{"compound": "AlMg12Ca16", "space_group": "Cm, no. 8", "method": "r2SCAN", "mean atoms-in-molecules (AIM) charge on Ca [e]": 1.11, "mean atoms-in-molecules (AIM) charge on Mg [e]": -1.26, "mean atoms-in-molecules (AIM) charge on Al [e]": -2.76}
{"compound": "Pd6Ba2SiP", "space_group": "R-3m, no. 166", "method": "r2SCAN", "absorptive part ε_2 of the interband dielectric function averaged from 800 to 2500 nm": 23}
{"compound": "C2H5ClZn", "space_group": "Pbca, no. 61", "method": "r2SCAN+rVV10", "ΔE_f [eV per atom]": -0.31}
{"compound": "C12H32Br2CoO10", "space_group": "P-1, no. 2", "method": "r2SCAN+rVV10", "computed minimum direct band gap [eV]": 1.94}